Computed values

[r2SCAN+rVV10] S5Zn3Zr in Pnma: net magnetization = 0.00 μB per atom
[r²SCAN] Fe12ScTa3V2 in I-4m2 (remark: the magnetic order is undecided): net magnetization = 1.46 μB per atom
[r²SCAN] CrFe5N2Ti6 in R-3m: net magnetization = 0.46 μB per atom
[r2SCAN+rVV10] Fe5AgSe2 in P4mm: net magnetization = 1.22 μB per atom
[r2SCAN+rVV10] O7W2Zr in P2_1: net magnetization = 0.00 μB per atom
[r2SCAN+rVV10] BiC2CuO6 in Pbcn: net magnetization = 0.00 μB per atom
[optB86b-vdW] GeMo2Te5 in R3m: net magnetization = 0.00 μB per atom
[r²SCAN] GaSi5 in Cmce: net magnetization = 0.00 μB per atom
[r2SCAN+U] Mo4O11P2 in P-1: net magnetization = 0.00 μB per atom
[r2SCAN+rVV10] Mo2O7W in P2_1/c (remark: the magnetic order is undecided): net magnetization = 0.00 μB per atom
[r2SCAN+U+rVV10] CrF6Xe in P2_1/c: net magnetization = 0.00 μB per atom
[r²SCAN] CIn3 in P-3m1: net magnetization = 0.00 μB per atom
[r²SCAN] As2Ir2Sr in I4/mmm: net magnetization = 0.00 μB per atom
[r²SCAN] CuGa2RhS5 in P2_1/m: net magnetization = 0.00 μB per atom
[r2SCAN+rVV10] BiCd2InMn2Te4 in Imm2: net magnetization = 0.00 μB per atom
[r²SCAN] Ga2N3Sc in R3m: net magnetization = 0.00 μB per atom
[r²SCAN] S2SrZn in Pmn2_1: net magnetization = 0.00 μB per atom
[r²SCAN] B9BeNb4V12 in P4/mcc: net magnetization = 0.00 μB per atom
[r²SCAN] Mo5Y in P2_1/c: net magnetization = 0.02 μB per atom
[r²SCAN] As4CuMnZr3 in P6_3mc: net magnetization = 0.00 μB per atom
[r2SCAN+U] Ni2In2O5 in P2/c: net magnetization = 0.00 μB per atom
[r²SCAN] O4WZr in C2/c: net magnetization = 0.00 μB per atom
[r²SCAN] YCuS2 in I-42d: net magnetization = 0.00 μB per atom
[r²SCAN] Hf2Ag3B3 in Amm2: net magnetization = 0.00 μB per atom